Calculated properties

With PBEsol ΔSCF on r²SCAN+rVV10 geometries, we obtain for a Cl atom (bonded to Si; one of 2 alike) of intact adsorbed SiCl4 on hydroxylated m-HfO2(001) slab with 7.6 bridge-bonded OH per nm² of surface (surface concentration Γ = 0.95 nm⁻²) (remark: not checked against measurements) a Cl 2p3/2 binding energy shift relative to Cl bonded to Si in gas-phase SiCl4 of -1.80 eV.
With HSE06 ΔSCF on r²SCAN+rVV10 geometries, we obtain for a Cl atom (in Cl3Zr; bonded to Zr, and to 2 Zn of the surface) of reacted ZrCl4 (split into Cl3F2Zr (with F2 from the slab, on O and Zn) and Cl (on Zn)) on fluorinated wurtzite ZnO(10-10) with 11.9 F per nm² (surface concentration Γ = 0.75 nm⁻²) (remark: not checked against measurements; the surface is metastable, as it has a lower form; other products may be lower) a Cl 2p3/2 binding energy shift relative to Cl bonded to Zr in gas-phase ZrCl4 of -0.01 eV.
Calculations on a Cl atom (in Cl4Ta; bonded to Ta; one of 2 alike) of reacted TaCl5 (split into Cl4Ta (on Mo and O) and Cl (on Mo)) on Mo(110), with half a layer of O in threefold hollows (2×1) (coverage 0.89 per nm²) with PBEsol ΔSCF on r²SCAN+rVV10 geometries (remark: not checked against measurements; other products may be lower) yield a ΔE_B(Cl 2p3/2) + Φ(adsorbate-free surface), relative to the average over 5 Cl bonded to Ta in gaseous TaCl5 of -2.32 eV.
Calculations on a Cl atom (in ClH2Si; bonded to Si) of reacted SiH2Cl2 (split into ClH2Si (on Si) and Cl (on Si)) on bare silicon (111) in the adatom and rest-atom (2×2) reconstruction (surface concentration Γ = 0.65 nm⁻²) with HSE06 ΔSCF on r²SCAN+rVV10 geometries (remark: not checked against measurements; the real surface's full reconstruction is left out; other products may be lower) yield a Cl 2p3/2 binding energy shift relative to Cl bonded to Si in gas-phase SiH2Cl2 of -2.05 eV.